First-principles data

r²SCAN+rVV10 predicts that monoclinic (P21/c) ZrO2 (clamped to the polar phase's (001) plane at +3% biaxial strain, in its own lowest orientation) has a Zr effective coordination number of 6.6, an average bond length of Zr of 2.146 Å, an O effective coordination number of 3.4 and an average bond length of O of 2.149 Å.